an isolated neutral S–Zr atom pair (for the lowest-energy unrestricted determinant found) was studied in scalar-relativistic CCSD(T) (remark: less sure, as one determinant describes the pair poorly; unlike r2SCAN's), where its net number of unpaired spins (1.1 Å apart) equals 2 and its net number of unpaired spins (1.2 Å apart) equals 2.
an isolated neutral B–Ta atom pair (for the lowest-energy unrestricted determinant found) was studied in scalar-relativistic MP2 (remark: unlike r2SCAN's), where its net number of unpaired spins (0.25 Å apart) equals 2, its net number of unpaired spins (0.35 Å apart) equals 2, its net number of unpaired spins (0.7 Å apart) equals 2, its net number of unpaired spins (0.8 Å apart) equals 2 and its net number of unpaired spins (1.8 Å apart) equals 2.
an isolated neutral N–Lu atom pair (for the lowest-energy unrestricted determinant found) was studied in scalar-relativistic Hartree-Fock (remark: unlike r2SCAN's), where its net number of unpaired spins (0.2 Å apart) equals 2, its net number of unpaired spins (0.25 Å apart) equals 2, its net number of unpaired spins (0.3 Å apart) equals 2, its net number of unpaired spins (0.35 Å apart) equals 2, its net number of unpaired spins (0.4 Å apart) equals 2 and its net number of unpaired spins (0.45 Å apart) equals 2.
Within scalar-relativistic r2SCAN, an isolated pair of neutral Cr and Re atoms (lowest electronic state found, spin-unrestricted) is found to have a net number of unpaired spins (0.3 Å apart) of 5, a net number of unpaired spins (0.35 Å apart) of 5, a net number of unpaired spins (0.4 Å apart) of 1, a net number of unpaired spins (0.45 Å apart) of 3, a net number of unpaired spins (0.5 Å apart) of 3 and a net number of unpaired spins (0.6 Å apart) of 3.
Within scalar-relativistic ωB97M-V, an isolated pair of neutral Se and Rh atoms (lowest electronic state found, spin-unrestricted) (remark: unlike r2SCAN's) is found to have a net number of unpaired spins (1 Å apart) of 1 and a net number of unpaired spins (1.6 Å apart) of 3.
Within scalar-relativistic CCSD(T), an isolated pair of neutral Si and Sc atoms (lowest electronic state found, spin-unrestricted) (remark: unlike r2SCAN's) is found to have a net number of unpaired spins (2.2 Å apart) of 3.
an isolated neutral V–Te atom pair (for the lowest-energy unrestricted determinant found) was studied in scalar-relativistic r2SCAN, where its net number of unpaired spins (1.4 Å apart) equals 5, its net number of unpaired spins (1.5 Å apart) equals 3, its net number of unpaired spins (1.6 Å apart) equals 3, its net number of unpaired spins (1.8 Å apart) equals 3 and its net number of unpaired spins (2 Å apart) equals 3.
an isolated neutral V–Ge atom pair (for the lowest-energy unrestricted determinant found) was studied in scalar-relativistic Hartree-Fock (remark: unlike r2SCAN's), where its net number of unpaired spins (1 Å apart) equals 3, its net number of unpaired spins (2 Å apart) equals 1 and its net number of unpaired spins (2.2 Å apart) equals 1.